Calculated properties

PBEsol predicts that a (010)-oriented V₄Rh surface (C2/m) (t_film = 8.3 Å) has a γ_surf of 2.89 J m-2. SOGGA11 predicts that InSb₂S₄F (C2/m) has a mh* (harmonic average over directions) of 1.120 mₑ. r2SCAN gives Al substituting for Ga (8-fold site) in La2YPt4Ga3 (C222) (1 in 9) (remark: doubtful) a substitution energy E_sub of 0.00 eV. LDA gives a two-dimensional (2D) nanosheet of InGaSe₂ (Imm2) (2 layers thick) an ionization potential (IP) of 5.64 eV. MS-PBEl gives a (112̄0)-oriented CsLiHgF₆ surface (P312) (t_film = 10.9 Å) (remark: doubtful: the cells may differ in a second way, such as a distortion that only some of them made, so their differences needn't come from the stated change) an electron affinity (EA) of 7.33 eV. r2SCAN-L predicts that a two-dimensional (2D) nanosheet of PdNb₂S₂Se₄ (C2/m) (layer number N = 1) (remark: doubtful: it includes the strain energy of another functional's geometry) has a formation energy of -0.81 eV atom⁻¹. HSE06 predicts that S substituting for O (site 8 of 8) in MgZn3W4O16 (P2) (1 in 32) has a calculated width of the largest electronic gap close to EF of 3.157 eV and a calculated occupied-unoccupied gap of 3.157 eV. HSEsol gives a (112̄0)-oriented Sr₂PtNiO₆ surface (R3̄) (t_film = 8.3 Å) an ionization potential (IP) of 6.54 eV. rVV10 gives a sheet of LaPtI (P-3m1) (2 layers) an electron affinity (EA) of 4.15 eV. PBEsol predicts that a (100)-oriented YAg₂GaAl surface (P4/nmm) (t_film = 4.1 Å) has an electronic DOS in a window of about ±0.2 eV centered on the Fermi energy of 0.776 states/eV per atom. PET-OMat-S (machine-learned potential) predicts that Ba₂Ni₃PdP₈ (P4̄m2) has a V/N of 18.4 Å³/atom. r2SCAN predicts that a (112̄0)-oriented SrInAlGe₂ surface (P3m1) (t_film = 4.4 Å) has an ionization potential (IP) of 4.17 eV. HSE06 gives a (101̄0)-oriented Sc₃Pd₂Ni surface (P3̄m1) (t_film = 3.9 Å) a calculated bandgap of 0.00 eV. r2SCAN predicts that a (100)-oriented Zr₂PtNi₂ surface (P4/mbm) (t_film = 10.3 Å) has a workfunction of 3.69 eV. PBEsol gives a neutral titanium-on-aluminum antisite in HfTi₅AlC₃ (R3m) (40-atom host supercell, chemical potentials taken from the elemental phases) a defect formation energy of 1.27 eV. WC predicts that a carbon atom occupying an oxygen lattice site (5-fold site) in güggenite (MgCu₂O₃) (x_C = 8.33%) has an electronic DOS in a window of about ±0.4 eV centered on the Fermi energy of 0.306 states/eV per atom.